Relaxed structures from a DFT study of Mn substituting for Si at the coherent interface of C54 TiSi2(001) with O-terminated α-quartz SiO2(0001)

They can include metastable forms and reference structures, such as a clean host or a free molecule. Learned potentials proposed many of the starting structures, and made any amorphous part.

A periodic cell (MnO36Si52Ti19, net moment 1.4 μB), relaxed in r2SCAN with the first 18 atoms held:
108
Lattice="7.1153 4.1324 0 -7.1577 4.1324 0 -1.769 0.4366 24.2586" pbc="T T T"
Si -3.811 5.605 0.044
Si -1.422 1.471 0.061
Si 0.935 5.606 0.055
Si -5.928 4.084 0.247
Si -1.172 4.086 0.249
Si 3.59 4.079 0.243
Si -2.284 0.858 21.632
Si -4.676 4.954 21.62
Si 0.068 4.98 21.626
O -5.15 3.595 22.317
O -0.385 3.609 22.315
O -2.787 7.751 22.315
O -2.396 1.996 22.814
O -4.781 6.104 22.794
O -0.05 6.122 22.802
Ti -5.499 3.092 24.097
Ti -0.74 3.095 24.093
Ti -3.137 7.232 24.092
Ti -0.162 0.696 2.194
Si -2.559 2.09 2.245
Si 2.204 2.09 2.242
Ti -2.567 4.826 2.194
Ti 2.194 4.824 2.19
Si -0.201 6.221 2.242
Si -4.936 3.4 2.273
Si -0.181 3.399 2.278
Si 4.58 3.399 2.276
Si -0.125 2.081 4.381
Si -2.588 3.436 4.37
Si 2.178 3.434 4.362
Ti -4.937 4.824 4.382
Ti -0.183 4.831 4.385
Ti 4.585 4.827 4.384
Si -2.54 6.217 4.386
Si 2.241 6.205 4.371
Si -0.237 7.568 4.356
Si 0.991 1.361 6.521
Ti -1.349 2.763 6.508
Ti 3.388 2.768 6.536
Si -3.697 4.201 6.512
Si 1.039 4.179 6.491
Si 5.835 4.156 6.511
Si -1.384 5.535 6.521
Si 3.37 5.506 6.504
Ti 1.015 6.916 6.478
Ti -3.605 2.771 8.626
Ti 1.038 2.807 8.609
Si -6.1 4.13 8.646
Si -1.401 4.223 8.611
Si 1.186 5.559 8.56
Si -1.309 1.349 8.698
Si 3.474 4.18 8.676
Si -3.812 5.54 8.693
Ti -1.347 6.899 8.687
Si -0.192 5.342 10.462
Mn -0.672 2.946 10.58
Si -4.926 3.304 10.621
Si 1.891 2.017 10.843
Si 4.531 3.433 10.766
Ti -2.713 4.798 10.845
Ti 2.204 4.711 10.88
Si -2.692 1.862 10.956
Ti -7.282 4.575 10.951
Si 3.202 2.857 12.588
Si -1.339 3.154 12.631
Ti -5.034 4.342 12.782
O 2.409 4.336 13.041
O -7.045 4.484 12.99
O -2.425 4.368 13.164
O -4.973 2.75 13.831
O -0.712 2.618 14.047
O -3.013 6.786 13.963
Si 2.48 5.411 14.316
Si -0.034 1.177 14.38
Si -2.364 5.406 14.474
O -5.625 5.436 14.87
O 3.974 5.405 14.925
O -0.86 5.559 14.97
O 1.533 4.815 15.497
O -0.808 0.478 15.598
O -3.256 4.752 15.646
Si 4.823 4.901 16.192
Si -4.756 4.971 16.199
Si 0.082 4.99 16.168
O -0.458 3.589 16.745
O 4.255 3.539 16.813
O -5.3 3.596 16.791
O -2.275 1.87 17.368
O 0.041 6.004 17.419
O -4.827 6.073 17.366
Si 3.31 3.048 18.028
Si -1.365 3.054 17.98
Si 0.935 7.188 18.039
O -7.146 4.187 18.646
O -2.333 4.187 18.592
O 2.392 4.224 18.623
O -0.403 2.548 19.17
O -5.188 2.562 19.206
O -2.904 6.625 19.204
Si -7.051 5.3 19.825
Si -2.302 5.26 19.81
Si 2.462 5.308 19.829
O -3.142 1.342 20.346
O -5.535 5.451 20.337
O -0.797 5.466 20.341
O -3.167 4.785 21.079
O -7.925 4.873 21.103
O 1.583 4.851 21.093

A periodic cell (MnO36Si52Ti19, net moment 2.9 μB), relaxed in r2SCAN with the first 18 atoms held:
108
Lattice="7.1153 4.1324 0 -7.1577 4.1324 0 -1.769 0.4366 24.2586" pbc="T T T"
Si -3.811 5.605 0.044
Si -1.422 1.471 0.061
Si 0.935 5.606 0.055
Si -5.928 4.084 0.247
Si -1.172 4.086 0.249
Si 3.59 4.079 0.243
Si -2.284 0.858 21.632
Si -4.676 4.954 21.62
Si 0.068 4.98 21.626
O -5.15 3.595 22.317
O -0.385 3.609 22.315
O -2.787 7.751 22.315
O -2.396 1.996 22.814
O -4.781 6.104 22.794
O -0.05 6.122 22.802
Ti -5.499 3.092 24.097
Ti -0.74 3.095 24.093
Ti -3.137 7.232 24.092
Ti -0.163 0.692 2.197
Si -2.557 2.09 2.249
Si 2.202 2.081 2.237
Ti -2.562 4.822 2.196
Ti 2.195 4.823 2.188
Si -0.198 6.221 2.242
Si -4.934 3.398 2.273
Si -0.178 3.396 2.276
Si 4.58 3.395 2.274
Si 2.184 3.43 4.348
Si -0.127 2.074 4.385
Si -2.575 3.431 4.376
Ti -4.921 4.82 4.382
Ti -0.175 4.826 4.383
Ti 4.59 4.819 4.385
Si -2.509 6.2 4.384
Si 2.238 6.204 4.375
Si -0.224 7.565 4.366
Si 1.017 1.362 6.492
Ti -1.341 2.756 6.536
Ti 3.406 2.769 6.492
Si -3.689 4.185 6.525
Si 1.064 4.159 6.474
Si 5.822 4.162 6.521
Si -1.387 5.492 6.53
Si 3.372 5.513 6.498
Ti 1.019 6.904 6.502
Ti -3.661 2.748 8.633
Ti 1.028 2.769 8.591
Si -6.106 4.185 8.648
Si 3.388 4.152 8.627
Si 1.04 5.492 8.583
Si -3.773 5.559 8.648
Si -1.34 1.358 8.708
Si -1.289 4.136 8.715
Ti -1.357 6.891 8.658
Si -4.922 3.489 10.627
Si -0.038 6.064 10.639
Si 4.41 3.444 10.689
Mn 2.185 1.962 10.793
Si 0.044 3.432 10.823
Ti -2.586 4.838 10.804
Ti 2.212 4.892 10.846
Si -2.565 1.903 10.854
Ti -7.317 4.659 10.938
Si -1.462 3.053 12.504
Si 3.052 2.901 12.669
Ti -5.177 4.325 12.902
O -2.369 4.447 13.031
O -7.148 4.536 13
O 2.436 4.446 13.051
O -5.067 2.763 13.912
O -2.983 6.836 13.889
O -0.825 2.643 13.981
Si -0.131 1.243 14.383
Si -2.366 5.425 14.378
Si 2.442 5.433 14.38
O -5.704 5.477 14.859
O 3.918 5.466 15.011
O -0.899 5.582 14.977
O -3.324 4.762 15.503
O 1.48 4.77 15.505
O -0.85 0.533 15.625
Si 4.789 4.92 16.243
Si -4.786 4.98 16.154
Si 0.029 4.986 16.169
O -0.524 3.585 16.735
O 4.242 3.53 16.813
O -5.315 3.601 16.758
O -4.821 6.059 17.343
O -2.306 1.856 17.444
O 0.029 6.004 17.416
Si 3.297 3.037 18.029
Si -1.385 3.054 18.006
Si 0.935 7.191 18.021
O -7.136 4.196 18.634
O -2.345 4.196 18.604
O 2.379 4.212 18.62
O -5.178 2.558 19.176
O -0.391 2.559 19.172
O -2.916 6.627 19.208
Si -7.047 5.302 19.822
Si -2.305 5.269 19.822
Si 2.461 5.307 19.819
O -3.145 1.339 20.343
O -5.53 5.448 20.331
O -0.798 5.473 20.342
O -3.164 4.787 21.089
O -7.927 4.873 21.093
O 1.58 4.858 21.083

A periodic cell (MnO36Si52Ti19, net moment 2.9 μB), relaxed in r2SCAN with the first 18 atoms held:
108
Lattice="7.1153 4.1324 0 -7.1577 4.1324 0 -1.769 0.4366 24.2586" pbc="T T T"
Si -3.811 5.605 0.044
Si -1.422 1.471 0.061
Si 0.935 5.606 0.055
Si -5.928 4.084 0.247
Si -1.172 4.086 0.249
Si 3.59 4.079 0.243
Si -2.284 0.858 21.632
Si -4.676 4.954 21.62
Si 0.068 4.98 21.626
O -5.15 3.595 22.317
O -0.385 3.609 22.315
O -2.787 7.751 22.315
O -2.396 1.996 22.814
O -4.781 6.104 22.794
O -0.05 6.122 22.802
Ti -5.499 3.092 24.097
Ti -0.74 3.095 24.093
Ti -3.137 7.232 24.092
Ti -0.176 0.672 2.193
Si -2.571 2.07 2.248
Si 2.19 2.067 2.243
Ti -2.579 4.806 2.197
Ti 2.182 4.802 2.19
Si -4.949 3.376 2.274
Si -0.191 3.379 2.278
Si 4.565 3.375 2.276
Si -0.212 6.202 2.252
Si -0.138 2.052 4.385
Si -2.602 3.409 4.362
Si 2.161 3.406 4.365
Ti -4.958 4.802 4.381
Ti -0.197 4.8 4.391
Ti 4.567 4.797 4.386
Si -2.549 6.183 4.397
Si 2.21 6.179 4.376
Si -0.255 7.545 4.366
Si 0.969 1.324 6.516
Ti -1.385 2.718 6.509
Ti 3.374 2.738 6.54
Si -3.735 4.148 6.492
Si 1.027 4.112 6.508
Si 5.793 4.149 6.539
Si -1.413 5.467 6.52
Si 3.336 5.451 6.493
Ti 0.978 6.866 6.503
Ti -3.75 2.728 8.553
Ti 0.999 2.723 8.642
Si 0.966 5.458 8.616
Si -1.403 1.362 8.705
Si -6.139 4.095 8.674
Si -1.417 4.085 8.659
Si 3.395 4.169 8.72
Si -3.801 5.452 8.657
Ti -1.422 6.848 8.652
Si -4.881 3.245 10.678
Si -0.365 3.343 10.702
Si -0.139 6.063 10.677
Si 2.135 1.927 10.774
Si 4.567 3.511 10.794
Ti -2.618 4.8 10.832
Mn -2.654 1.899 10.866
Ti 2.056 4.679 10.912
Ti -7.261 4.702 10.969
Si 3.22 2.902 12.617
Si -1.731 2.912 12.685
Ti -4.94 4.432 12.789
O 2.41 4.384 13.029
O -6.936 4.622 12.974
O -2.504 4.404 13.155
O -4.983 2.807 13.83
O -0.724 2.688 13.982
O -2.948 6.857 13.958
Si 2.473 5.469 14.31
Si -0.007 1.281 14.374
Si -2.356 5.445 14.463
O 3.965 5.462 14.928
O -5.627 5.553 14.929
O -0.852 5.57 14.957
O 1.54 4.845 15.486
O -0.808 0.532 15.55
O -3.258 4.808 15.638
Si 4.833 4.936 16.176
Si -4.75 5.023 16.218
Si 0.089 5.013 16.157
O -0.442 3.61 16.744
O -5.291 3.635 16.788
O 4.272 3.572 16.805
O -2.26 1.896 17.361
O 0.051 6.032 17.405
O -4.796 6.095 17.411
Si -1.355 3.08 17.977
Si 3.341 3.086 18.035
Si 0.942 7.216 18.03
O -7.143 4.214 18.634
O -2.324 4.218 18.58
O 2.413 4.259 18.618
O -5.191 2.587 19.207
O -0.404 2.57 19.177
O -2.873 6.665 19.213
Si -7.053 5.316 19.823
Si -2.297 5.281 19.807
Si 2.462 5.335 19.831
O -5.539 5.46 20.344
O -0.794 5.472 20.344
O -3.144 1.364 20.355
O -3.17 4.794 21.068
O -7.928 4.874 21.095
O 1.583 4.86 21.089

A periodic cell (MnO36Si52Ti19, net moment 2.6 μB), relaxed in r2SCAN with the first 18 atoms held:
108
Lattice="7.1153 4.1324 0 -7.1577 4.1324 0 -1.769 0.4366 24.2586" pbc="T T T"
Si -3.811 5.605 0.044
Si -1.422 1.471 0.061
Si 0.935 5.606 0.055
Si -5.928 4.084 0.247
Si -1.172 4.086 0.249
Si 3.59 4.079 0.243
Si -2.284 0.858 21.632
Si -4.676 4.954 21.62
Si 0.068 4.98 21.626
O -5.15 3.595 22.317
O -0.385 3.609 22.315
O -2.787 7.751 22.315
O -2.396 1.996 22.814
O -4.781 6.104 22.794
O -0.05 6.122 22.802
Ti -5.499 3.092 24.097
Ti -0.74 3.095 24.093
Ti -3.137 7.232 24.092
Ti -0.176 0.679 2.2
Si 2.191 2.069 2.247
Ti -2.574 4.81 2.2
Ti 2.183 4.809 2.192
Si -0.209 6.209 2.25
Si -2.568 2.077 2.253
Si -4.948 3.387 2.278
Si -0.191 3.383 2.28
Si 4.565 3.381 2.278
Si -0.151 2.064 4.396
Si -2.602 3.416 4.381
Si 2.156 3.415 4.363
Ti -4.955 4.809 4.394
Ti -0.197 4.811 4.39
Ti 4.561 4.808 4.389
Si -2.544 6.188 4.391
Si 2.214 6.192 4.378
Si -0.252 7.554 4.37
Si 0.97 1.345 6.515
Ti -1.382 2.739 6.547
Ti 3.373 2.745 6.517
Si 1.034 4.135 6.503
Si -3.728 4.152 6.52
Si 5.778 4.15 6.518
Si -1.414 5.475 6.517
Si 3.328 5.48 6.507
Ti 0.984 6.873 6.504
Ti -3.699 2.731 8.639
Ti 0.969 2.741 8.649
Si -6.129 4.12 8.64
Si 3.368 4.15 8.644
Si 0.99 5.48 8.618
Ti -1.394 6.879 8.624
Si -1.381 1.341 8.718
Si -1.374 4.151 8.694
Si -3.806 5.515 8.669
Si -4.95 3.386 10.659
Si 4.528 3.479 10.688
Si -0.1 6.121 10.68
Si 2.161 2.033 10.762
Si -0.175 3.578 10.784
Ti -2.629 4.889 10.848
Si -2.588 1.913 10.874
Ti -7.239 4.742 10.925
Ti 2.165 4.786 10.944
Mn 3.273 2.977 12.627
Si -1.52 3.058 12.565
Ti -4.983 4.47 12.817
O -6.967 4.654 12.941
O 2.316 4.675 12.935
O -2.458 4.407 13.097
O -4.952 2.955 13.941
O -0.768 2.658 13.974
O -2.799 6.857 14.082
Si 2.477 5.569 14.309
Si -0.021 1.276 14.372
Si -2.305 5.41 14.465
O -0.785 5.422 14.935
O 3.992 5.471 14.867
O -5.621 5.556 14.885
O 1.613 4.888 15.513
O -0.795 0.525 15.554
O -3.24 4.744 15.611
Si 4.827 4.944 16.138
Si -4.728 5.009 16.177
Si 0.148 4.975 16.17
O -5.307 3.648 16.778
O -0.346 3.57 16.781
O 4.276 3.603 16.814
O -2.258 1.923 17.312
O 0.051 6.024 17.393
O -4.774 6.092 17.363
Si -1.335 3.067 17.968
Si 3.342 3.083 18.019
Si 0.941 7.211 18.017
O -7.148 4.193 18.646
O -2.298 4.218 18.561
O 2.399 4.235 18.626
O -0.431 2.544 19.197
O -5.183 2.576 19.188
O -2.879 6.654 19.202
Si -7.058 5.296 19.83
Si -2.295 5.274 19.794
Si 2.462 5.325 19.823
O -5.545 5.455 20.348
O -0.798 5.471 20.349
O -3.144 1.354 20.353
O -3.174 4.788 21.057
O -7.925 4.859 21.112
O 1.584 4.866 21.091

A periodic cell (MnO36Si52Ti19, net moment 1.7 μB), relaxed in r2SCAN with the first 18 atoms held:
108
Lattice="7.1153 4.1324 0 -7.1577 4.1324 0 -1.769 0.4366 24.2586" pbc="T T T"
Si -3.811 5.605 0.044
Si -1.422 1.471 0.061
Si 0.935 5.606 0.055
Si -5.928 4.084 0.247
Si -1.172 4.086 0.249
Si 3.59 4.079 0.243
Si -2.284 0.858 21.632
Si -4.676 4.954 21.62
Si 0.068 4.98 21.626
O -5.15 3.595 22.317
O -0.385 3.609 22.315
O -2.787 7.751 22.315
O -2.396 1.996 22.814
O -4.781 6.104 22.794
O -0.05 6.122 22.802
Ti -5.499 3.092 24.097
Ti -0.74 3.095 24.093
Ti -3.137 7.232 24.092
Ti -0.178 0.668 2.195
Si 2.188 2.055 2.243
Ti -2.577 4.796 2.197
Ti 2.18 4.798 2.189
Si -0.211 6.196 2.246
Si -2.569 2.067 2.25
Si -4.949 3.373 2.277
Si -0.193 3.367 2.275
Si 4.566 3.371 2.273
Si -0.142 2.051 4.395
Si -2.594 3.4 4.382
Si 2.153 3.401 4.364
Ti -4.948 4.796 4.392
Ti -0.18 4.789 4.381
Ti 4.562 4.796 4.384
Si -2.537 6.168 4.376
Si 2.225 6.174 4.381
Si -0.238 7.537 4.359
Si 0.978 1.339 6.529
Ti 3.39 2.722 6.497
Si -3.735 4.127 6.522
Si 1.039 4.104 6.521
Si 5.788 4.139 6.492
Si -1.408 5.433 6.481
Si 3.331 5.431 6.529
Ti 0.986 6.854 6.501
Ti -1.384 2.692 6.559
Ti -1.359 6.833 8.536
Ti -3.685 2.72 8.634
Si -6.091 4.127 8.632
Si 0.973 5.485 8.636
Ti 0.991 2.721 8.707
Si -1.347 4.135 8.668
Si 3.418 4.081 8.657
Si -3.757 5.516 8.665
Si -1.365 1.269 8.78
Si -4.97 3.331 10.65
Mn 4.815 3.586 10.695
Si -0.223 6.207 10.728
Si 2.342 2.078 10.82
Si -0.172 3.667 10.799
Ti -2.616 4.78 10.794
Ti 2.174 4.794 10.803
Si -2.62 1.886 10.906
Ti 0.016 0.7 10.956
Si -1.518 3.075 12.538
Si 3.528 3.267 12.511
Ti -4.93 4.405 12.787
O 2.454 4.497 13.024
O -6.891 4.729 12.959
O -2.562 4.398 13.107
O -5.012 2.853 13.857
O -0.812 2.696 13.989
O -3.153 6.763 13.963
Si 2.451 5.511 14.334
Si -0.019 1.333 14.377
Si -2.429 5.402 14.438
O -5.647 5.614 14.945
O -0.926 5.582 14.928
O 3.931 5.48 14.965
O -0.828 0.535 15.518
O 1.477 4.881 15.466
O -3.295 4.76 15.633
Si 0.026 5.038 16.136
Si 4.828 4.939 16.183
Si -4.779 5.029 16.218
O -0.477 3.626 16.725
O -5.345 3.644 16.772
O 4.274 3.565 16.798
O -2.248 1.882 17.381
O -4.788 6.084 17.424
O -0.006 6.051 17.388
Si -1.357 3.084 17.98
Si 3.347 3.083 18.036
Si 0.908 7.216 18.023
O -7.161 4.218 18.64
O -2.332 4.213 18.587
O 2.418 4.257 18.613
O -5.21 2.575 19.182
O -0.386 2.584 19.166
O -2.865 6.668 19.215
Si -7.052 5.326 19.822
Si -2.297 5.282 19.811
Si 2.46 5.335 19.824
O -5.536 5.457 20.34
O -0.793 5.472 20.342
O -3.148 1.368 20.356
O -3.169 4.796 21.071
O -7.929 4.888 21.094
O 1.581 4.861 21.083

A periodic cell (MnO36Si52Ti19, net moment 1 μB), relaxed in r2SCAN with the first 18 atoms held:
108
Lattice="7.1153 4.1324 0 -7.1577 4.1324 0 -1.769 0.4366 24.2586" pbc="T T T"
Si -3.811 5.605 0.044
Si -1.422 1.471 0.061
Si 0.935 5.606 0.055
Si -5.928 4.084 0.247
Si -1.172 4.086 0.249
Si 3.59 4.079 0.243
Si -2.284 0.858 21.632
Si -4.676 4.954 21.62
Si 0.068 4.98 21.626
O -5.15 3.595 22.317
O -0.385 3.609 22.315
O -2.787 7.751 22.315
O -2.396 1.996 22.814
O -4.781 6.104 22.794
O -0.05 6.122 22.802
Ti -5.499 3.092 24.097
Ti -0.74 3.095 24.093
Ti -3.137 7.232 24.092
Ti -0.164 0.701 2.198
Si -2.557 2.099 2.248
Si 2.202 2.094 2.245
Ti -2.564 4.831 2.198
Ti 2.196 4.83 2.192
Si -0.201 6.225 2.247
Si -4.936 3.408 2.277
Si -0.178 3.406 2.283
Si 4.578 3.401 2.276
Si -0.135 2.092 4.394
Si -2.58 3.444 4.373
Si 2.166 3.443 4.37
Ti -4.947 4.838 4.389
Ti -0.179 4.837 4.394
Ti 4.58 4.83 4.382
Si -2.53 6.211 4.392
Si 2.23 6.212 4.372
Si -0.243 7.58 4.367
Si 0.995 1.396 6.542
Ti -1.361 2.772 6.541
Ti 3.399 2.783 6.52
Si -3.715 4.197 6.491
Si 1.055 4.179 6.527
Si 5.821 4.197 6.522
Si -1.39 5.519 6.526
Si 3.351 5.507 6.496
Ti 1.007 6.923 6.487
Ti -3.654 2.788 8.581
Si -6.109 4.188 8.639
Si 3.455 4.193 8.637
Si 1.054 5.614 8.647
Ti -1.36 6.918 8.649
Ti 1.044 2.813 8.692
Si -1.324 4.173 8.666
Si -3.745 5.527 8.656
Si -1.357 1.417 8.752
Mn -5.009 3.28 10.654
Si 4.62 3.564 10.725
Si -0.158 3.679 10.784
Ti 2.206 4.77 10.837
Ti -2.543 4.862 10.766
Si -4.968 5.937 10.756
Si -0.019 6.198 10.751
Si -2.742 2.044 10.876
Ti -0.101 0.667 10.951
Si 3.285 2.931 12.487
Si -1.486 3.043 12.512
Ti -4.957 4.153 12.743
O 2.427 4.33 12.995
O -6.913 4.625 12.96
O -2.556 4.318 13.101
O -5.072 2.68 13.881
O -3.076 6.714 13.899
O -0.798 2.636 13.962
Si 2.438 5.34 14.321
Si -0.014 1.271 14.366
Si -2.42 5.338 14.424
O 3.923 5.369 14.93
O -0.915 5.503 14.918
O -5.664 5.593 14.962
O -0.828 0.49 15.519
O 1.474 4.718 15.465
O -3.311 4.722 15.612
Si 0.028 4.952 16.129
Si 4.822 4.876 16.168
Si -4.789 4.994 16.212
O -0.514 3.561 16.723
O 4.272 3.504 16.792
O -5.354 3.605 16.758
O -2.288 1.83 17.36
O -4.786 6.031 17.434
O 0.018 5.984 17.368
Si -1.392 3.023 17.976
Si 3.346 3.036 18.036
Si 0.909 7.165 18.007
O -7.164 4.155 18.647
O -2.347 4.16 18.6
O 2.422 4.209 18.623
O -0.407 2.522 19.149
O -2.856 6.63 19.209
O 1.915 6.669 19.163
Si -2.296 5.245 19.809
Si -7.054 5.278 19.815
Si 2.464 5.304 19.819
O -5.54 5.435 20.334
O -0.79 5.446 20.333
O -3.145 1.354 20.35
O -3.166 4.788 21.081
O -7.927 4.868 21.1
O 1.584 4.856 21.088

A periodic cell (MnO36Si52Ti19, net moment 2.3 μB), relaxed in r2SCAN with the first 18 atoms held:
108
Lattice="7.1153 4.1324 0 -7.1577 4.1324 0 -1.769 0.4366 24.2586" pbc="T T T"
Si -3.811 5.605 0.044
Si -1.422 1.471 0.061
Si 0.935 5.606 0.055
Si -5.928 4.084 0.247
Si -1.172 4.086 0.249
Si 3.59 4.079 0.243
Si -2.284 0.858 21.632
Si -4.676 4.954 21.62
Si 0.068 4.98 21.626
O -5.15 3.595 22.317
O -0.385 3.609 22.315
O -2.787 7.751 22.315
O -2.396 1.996 22.814
O -4.781 6.104 22.794
O -0.05 6.122 22.802
Ti -5.499 3.092 24.097
Ti -0.74 3.095 24.093
Ti -3.137 7.232 24.092
Ti -0.192 0.637 2.192
Si -2.582 2.035 2.25
Si 2.179 2.034 2.247
Ti -2.594 4.769 2.193
Ti 2.166 4.768 2.192
Si -0.228 6.162 2.249
Si -4.965 3.342 2.275
Si -0.206 3.342 2.273
Si 4.549 3.341 2.272
Si -0.159 2.008 4.383
Si -2.616 3.364 4.364
Si 2.136 3.367 4.371
Ti -4.964 4.758 4.39
Ti -0.202 4.753 4.388
Ti 4.549 4.755 4.385
Si -2.558 6.137 4.386
Si 2.205 6.134 4.386
Si -0.25 7.498 4.36
Si 0.958 1.271 6.507
Ti 3.353 2.646 6.521
Ti -1.405 2.662 6.515
Si 5.761 4.04 6.489
Si -3.753 4.061 6.514
Si 1.011 4.085 6.534
Si -1.441 5.399 6.497
Si 3.311 5.378 6.517
Ti 0.956 6.792 6.517
Si -1.384 1.213 8.599
Ti -3.761 2.631 8.615
Ti 0.994 2.653 8.626
Ti -1.401 6.773 8.623
Si -6.178 4.043 8.66
Si 3.418 4.01 8.69
Si -1.414 4.089 8.661
Si -3.806 5.373 8.664
Si 0.917 5.429 8.709
Si -2.528 1.759 10.636
Si -0.397 3.201 10.642
Si -5.189 3.14 10.677
Ti 2.184 4.603 10.843
Si -5.021 5.995 10.762
Si -2.497 7.311 10.818
Ti -0.184 0.605 10.917
Ti -2.755 4.502 10.878
Mn -0.239 5.882 11.051
Si 3.198 2.865 12.643
Si -0.633 4.22 12.733
Ti -5.148 4.414 12.778
O -7.09 4.822 12.94
O 2.502 4.405 13.008
O -2.304 4.44 13.187
O -5.038 2.821 13.796
O -0.257 3.095 13.907
O -3.023 6.849 14.018
Si 0.032 1.562 14.318
Si 2.464 5.494 14.282
Si -2.381 5.457 14.503
O -5.573 5.523 14.848
O 3.935 5.556 14.922
O -0.903 5.678 15.072
O -0.805 0.886 15.508
O 1.513 4.886 15.456
O -3.264 4.744 15.639
Si -2.287 0.943 16.161
Si -4.748 5.041 16.192
Si 0.094 5.053 16.195
O -0.435 3.641 16.76
O -5.33 3.692 16.806
O 4.361 3.664 16.784
O -4.751 6.179 17.323
O -2.315 1.986 17.388
O 0.091 6.036 17.467
Si -1.361 3.132 17.996
Si 3.389 3.155 17.983
Si 0.949 7.254 18.066
O -7.156 4.243 18.65
O -2.317 4.284 18.581
O 2.443 4.317 18.569
O -5.169 2.635 19.233
O -0.417 2.6 19.193
O -2.87 6.715 19.191
Si -7.059 5.346 19.837
Si -2.299 5.339 19.81
Si 2.469 5.356 19.818
O -5.542 5.475 20.348
O -3.142 1.368 20.359
O -0.8 5.511 20.361
O -3.172 4.826 21.06
O -7.925 4.888 21.108
O 1.573 4.851 21.055

A periodic cell (MnO36Si52Ti19, net moment 2.3 μB), relaxed in r2SCAN with the first 18 atoms held:
108
Lattice="7.1153 4.1324 0 -7.1577 4.1324 0 -1.769 0.4366 24.2586" pbc="T T T"
Si -3.811 5.605 0.044
Si -1.422 1.471 0.061
Si 0.935 5.606 0.055
Si -5.928 4.084 0.247
Si -1.172 4.086 0.249
Si 3.59 4.079 0.243
Si -2.284 0.858 21.632
Si -4.676 4.954 21.62
Si 0.068 4.98 21.626
O -5.15 3.595 22.317
O -0.385 3.609 22.315
O -2.787 7.751 22.315
O -2.396 1.996 22.814
O -4.781 6.104 22.794
O -0.05 6.122 22.802
Ti -5.499 3.092 24.097
Ti -0.74 3.095 24.093
Ti -3.137 7.232 24.092
Ti -0.162 0.697 2.193
Si -2.558 2.091 2.244
Si 2.203 2.091 2.24
Ti -2.565 4.828 2.193
Ti 2.195 4.825 2.189
Si -0.2 6.223 2.241
Si -4.935 3.4 2.272
Si -0.179 3.402 2.277
Si 4.58 3.398 2.276
Si -0.127 2.083 4.377
Si -2.586 3.436 4.369
Si 2.182 3.435 4.358
Ti -4.934 4.825 4.377
Ti -0.182 4.834 4.384
Ti 4.585 4.827 4.382
Si -2.532 6.214 4.385
Si 2.239 6.207 4.37
Si -0.238 7.571 4.359
Si 0.996 1.364 6.503
Ti -1.346 2.765 6.513
Ti 3.394 2.766 6.527
Si -3.693 4.203 6.505
Si 1.041 4.178 6.481
Si 5.831 4.167 6.513
Si -1.385 5.523 6.531
Si 3.377 5.51 6.503
Ti 1.016 6.919 6.481
Ti -3.626 2.776 8.613
Ti 1.071 2.79 8.584
Si -6.101 4.155 8.635
Si -1.357 4.201 8.642
Si 1.164 5.548 8.555
Si -1.276 1.413 8.718
Si 3.461 4.17 8.66
Si -3.792 5.541 8.691
Ti -1.341 6.913 8.679
Si -0.182 5.506 10.503
Si -4.933 3.352 10.61
Mn -0.428 3.107 10.676
Si 4.558 3.47 10.75
Ti -2.693 4.773 10.838
Si -2.543 1.919 10.854
Si 1.93 2.04 10.852
Ti -7.262 4.597 10.95
Ti 2.231 4.773 10.856
Si 3.244 2.913 12.568
Si -1.306 3.196 12.669
Ti -5.032 4.342 12.789
O 2.465 4.393 13.018
O -7.046 4.488 12.992
O -2.454 4.365 13.18
O -4.969 2.768 13.847
O -3.03 6.789 13.968
O -0.764 2.591 14.09
Si 2.489 5.427 14.325
Si -0.047 1.163 14.391
Si -2.381 5.41 14.483
O -5.636 5.443 14.877
O 3.969 5.414 14.956
O -0.872 5.556 14.967
O 1.52 4.808 15.475
O -7.97 4.577 15.605
O -3.265 4.768 15.664
Si 4.826 4.891 16.209
Si -4.769 4.978 16.207
Si 0.077 4.989 16.163
O -0.459 3.59 16.749
O 4.247 3.53 16.821
O -5.303 3.597 16.794
O -2.259 1.857 17.385
O 0.042 6.004 17.413
O -4.846 6.076 17.377
Si 3.3 3.045 18.037
Si -1.36 3.054 17.987
Si 0.931 7.189 18.04
O -7.149 4.189 18.646
O -2.332 4.185 18.594
O 2.389 4.228 18.626
O -5.192 2.564 19.208
O -0.396 2.554 19.177
O -2.913 6.621 19.211
Si -7.05 5.3 19.827
Si -2.303 5.257 19.814
Si 2.461 5.312 19.832
O -3.142 1.345 20.346
O -5.533 5.449 20.335
O -0.797 5.467 20.341
O -3.166 4.78 21.083
O -7.925 4.872 21.103
O 1.584 4.852 21.096
